DFT results

Q: What does HSE06@PBE give for SnGeSi$_2$O$_8$ in P2/m, No. 10 (+2% strain applied along the [010] axis)?
A: The computed VBM–CBM gap is 3.9 eV.